| Formula | Symmetry | Functional | Calculated direct gap Eg^dir [eV] |
|---|---|---|---|
| Br7 Cs3 Sn2 | #139 | HSE | 1.30 |